Simulation summary

zincite (ZnO) / Kwant, on bands from HSE06 with spin-orbit coupling / tunnel diode peak current density J$_{P}$: -5.2 log₁₀ of A/cm² / zero-bias tunnelling resistance-area product R$_{0A}$: 3.2 log₁₀ of Ω cm² / tunnel current density J$_{tun}$ at a reverse voltage of 0.3 V: -1.72 log₁₀ of A/cm²
CuRbBr$_{2}$ in No. 15, donors: 10, acceptors: 10, bias: 0.3 / Kwant, on bands from HSE06 with spin-orbit coupling (remark: or less) / tunnel diode peak current density J$_{P}$: -6 log₁₀ of A/cm²
Mg$_{3}$K$_{2}$S$_{4}$ in No. 13 / Kwant, on bands from HSE06 with spin-orbit coupling (remark: or less, for an indirect gap, without phonons) / tunnel diode peak current density J$_{P}$: -6 log₁₀ of A/cm² / tunnel current density J$_{tun}$ at a reverse voltage of 0.3 V: -6 log₁₀ of A/cm²
Mg4HgS5 in R3m / Kwant, on bands from HSE06 with spin-orbit coupling / tunnel diode peak current density J$_{P}$: -2.7 log₁₀ of A/cm² / zero-bias tunnelling resistance-area product R$_{0A}$: 0.7 log₁₀ of Ω cm² / tunnel current density J$_{tun}$ at a reverse voltage of 0.3 V: 0.64 log₁₀ of A/cm²